DFT results

DFT (PBEsol) gives the (1 0 0) face of Ca1 Cl4 Cs1 Rb1 in I4mm (8.0 Å film) a surface energy per unit area of 0.2 J m⁻².

DFT (r2SCAN) predicts that the (1 0 0) face of Al1 Bi1 O3 in Pnma (5.4 Å film) has a surface energy per unit area of 0.7 J m⁻².

r²SCAN+SOC gives the (0 0 1) face of Au1 Sn2 in C2/c (6.4 Å film) (remark: doubtful: it includes the strain energy of another functional's geometry) a surface energy per unit area of 0.6 J m⁻².

PET-MAD-S 1.6 (machine-learned potential) gives the (0001) surface of Ir in P63/mmc (4.4 Å film) a surface energy per unit area of 2.4 J m⁻².

MS0 predicts that the (11-20) face of H2 Hf1 Te1 in R3m (8.9 Å film) has a surface energy per unit area of 0.6 J m⁻².

DFT (PBEsol) gives the (10-10) face of Ga1 Rh3 Sc2 in P-3m1 (3.8 Å film) a surface energy per unit area of 2.1 J m⁻².

DFT (LDA) predicts that the (11-20) face of Al2 In1 P2 Sb1 in P3m1 (6.1 Å film) (remark: doubtful: it includes the strain energy of another functional's geometry) has a surface energy per unit area of 0.7 J m⁻².

PBEsol+D3(BJ) gives the (10-10) face of Al2 As3 Ga1 in P63mc (3.5 Å film) (remark: doubtful: it includes the strain energy of another functional's geometry) a surface energy per unit area of 0.8 J m⁻².